Q: What does hybrid DFT (HSE06) give for O vacancy near the amorphous HfO2/amorphous Al2O3 interface (0.5 Å deep in the a-HfO2 layer measured from interface 2, bonded to 1 Al and 3 Hf) (remark: one site in one model; a metastable level; not converged with the cell's size; this method missed its lab check)?
A: The -1/-2 trap level above the valence band edge of amorphous HfO2 is 3.85 eV, the CTL (-1/-2) depth below the a-HfO2 CBM is 1.70 eV, the -1/-2 trap level above the valence band edge of amorphous Al2O3 is 3.61 eV and the CTL (-1/-2) depth below the a-Al2O3 CBM is 1.83 eV.

Task: estimate the RPBE//rev-vdW-DF2 result for an adlayer of CH3 on Ru(10-15) (1.35 nm² cell) (remark: at best metastable in rev-vdW-DF2).
Answer: mean energy of adsorption per adsorbed species at 11.8 nm⁻² (more negative = stronger binding, zero = unbound) -1.08 eV